Simulation summary

formula & space group & case & method & result \\
\hline
Hf$_3$Ge$_2$SiN$_8$ & R3m & - & SevenNet-0 (machine-learned potential) & bulk modulus 225 GPa \\
2H delafossite copper aluminum oxide & - & +1.5% biaxial strain parallel to (10$\bar{1}$0) & SevenNet-0 (machine-learned potential) & energy relative to the unstrained cell 6.145 meV/atom; mean in-plane stress, positive in tension 6.263 GPa \\
TiMoSi6C8 & R3m & at 10 GPa & PET-OMat-S (machine-learned potential) & volume 10.6 Å³/atom \\
NiPt$_3$ & P4/nmm & - & PBEsol & net moment 0.20 μB/atom \\
Na$_4$ZnAs$_2$ & R$\bar{3}$m & - & PET-MAD-S 1.6+D3(BJ) (machine-learned potential) & shear modulus (Hill average) 8.67 GPa; Young's modulus (Hill average) 23.24 GPa; elastic constant C11 45.72 GPa; elastic constant C12 7.68 GPa; elastic constant C13 14.02 GPa; elastic constant C33 60.09 GPa \\
Ni$_5$In$_3$ & Cmmm & - & SevenNet-l3i5 (machine-learned potential) & energy of formation -0.08 eV/atom \\
BiSbSe$_4$ & P$\bar{1}$ & - & HSE06+D3 & theoretical band gap 1.21 eV \\
MgHg$_2$Hf$_3$Ti$_3$Ag$_3$ & Cmm2 & uniaxial [010] strain of -0.5% & optPBE-vdW & theoretical band gap 0.00 eV \\